{"formula": "cubic ordered Cd0.25Hg0.75Se", "sg": "No. 215", "xc": "B1WC", "remark": "doubtful: it includes the strain energy of another functional's geometry", "energy relative to the composition-weighted average of CdSe and HgSe in their F-43m forms [meV per atom]": 8.457}
{"formula": "cubic ordered Cd0.75Hg0.25Se", "sg": "No. 215", "xc": "B1WC", "remark": "doubtful: it includes the strain energy of another functional's geometry", "energy relative to the composition-weighted average of CdSe and HgSe in their F-43m forms [meV per atom]": 6.353}